DFT results

solid Ga2(tBu-dad)2H2 (molecular crystal, space group P21/c, 2 formula units per primitive cell, an ordered model of a disordered crystal) was studied in rev-vdW-DF2, where its mean Ga-N bond length equals 1.997 Å, its shortest intermolecular H-H contact equals 2.21 Å, its shortest intermolecular C-H contact equals 2.88 Å and its shortest intermolecular C-C contact equals 3.70 Å. solid Ga(CH5N)H3 (CH5N has SMILES CN) (molecular crystal, space group C2/c, 4 formula units per primitive cell) was studied in rev-vdW-DF2, where its mean Ga-N bond length equals 2.063 Å, its shortest intermolecular H-H contact equals 1.83 Å, its shortest intermolecular N-H contact equals 2.83 Å, its shortest intermolecular C-H contact equals 3.26 Å and its shortest intermolecular Ga-Ga contact equals 4.13 Å.